Calculated properties

| Crystal | Symmetry | Theory | Result |
|---|---|---|---|
| triclinic Rb4TiO4 | #2 | r2SCAN | average Bader volume per Rb atom 26.3 Å³; average Bader volume per Ti atom 8.7 Å³; average Bader volume per O atom 19.4 Å³ |
| monoclinic Tl4AlF7 | #12 | r2SCAN+rVV10 | average Bader volume per Tl atom 29.1 Å³; average Bader volume per Al atom 3.0 Å³; average Bader volume per F atom 14.0 Å³ |